Calculated properties

Si (C2/m, monoclinic) (ε$_{biax}$ = +3.6% in the (010) plane) was studied in Stillinger-Weber (force field), where its strain energy equals 26.96 meV/atom and its avg. in-plane stress (+ = tension) equals 5.477 GPa.
gamma-GaSe ([1$\bar{1}$00] axis strained uniaxially by +0.8%) was studied in rev-vdW-DF2, where its strain energy equals 0.339 meV/atom and its σ$_{uniaxial}$ (tensile > 0) equals 0.643 GPa.
Within DFT-r2SCAN, Sc$_{5}$RhPd$_{4}$ (P4/mmm, tetragonal) (ε$_{biax}$ = -2% in the (100) plane) (remark: doubtful) is found to have a strain energy of 8.676 meV/atom.
Within BEEF-vdW, B11 TiAu (P4/nmm, tetragonal) (ε$_{biax}$ = -2% in the (001) plane) (remark: doubtful) is found to have a strain energy of 5.774 meV/atom.